ordered NaInSe1.5S0.5 in Cm, No. 8
functional: DFT-PBEsol
avg. distance from S to its 6 NNs: 2.799 Å
avg. distance from Se to its 6 NNs: 2.871 Å